DFT results

DFT (r2SCAN) predicts that MgFeRhPt (F-43m) has a calculated energy gap of 0.0 eV.
HSE12 predicts that SrPS4 (P-1) has a calculated energy gap of 3.7 eV.
DFT (r2SCAN) gives a CoSi(010) slab (P2_1/c) (film 8.7 angstroms in thickness) a calculated energy gap of 0.0 eV.
hybrid DFT (HSE06) predicts that Fe2Co5Ni2Pd3 (C2/m) has a calculated energy gap of 0.0 eV.
DFT-PBEsol gives IrNiPd4 (Amm2) a calculated energy gap of 0.0 eV.
DFT-PBEsol predicts that CsRb3RhO4 (Cm) has a calculated energy gap of 0.4 eV.
DFT (r2SCAN) predicts that Ca3SnSe4 (Pm-3m) has a calculated energy gap of 0.3 eV.
SCAN predicts that the (010) surface of SiGe2N4 (P21/m) (6.0 Å film) has a calculated energy gap of 1.6 eV.
HISS+SOC gives a CaAg3In(100) slab (I4mm) (film 8.2 angstroms in thickness) a calculated energy gap of 0.0 eV.
DFT (r2SCAN) predicts that an Al5PAsSb3(11-20) slab (R3m) (film 4.2 angstroms in thickness) has a calculated energy gap of 2.0 eV.
DFT-PBEsol gives the (010) surface of AgInHfS3 (Cmcm) (15.0 Å film) a calculated energy gap of 0.4 eV.
hybrid DFT (HSE06) gives Zn2SiGeP4 (I-4) a calculated energy gap of 1.9 eV.
hybrid DFT (HSE06) predicts that MoCo2 (Cmcm) has a calculated energy gap of 0.0 eV.
DFT (r2SCAN) gives Tb2BiO2 (I4/mmm) a calculated energy gap of 0.0 eV.
DFT-PBEsol gives GdPtP (P-6m2) a calculated energy gap of 0.0 eV.
DFT-PBEsol predicts that a Sr2Ru3O8(110) slab (C2/m) (film 16.2 angstroms in thickness) has a calculated energy gap of 0.0 eV.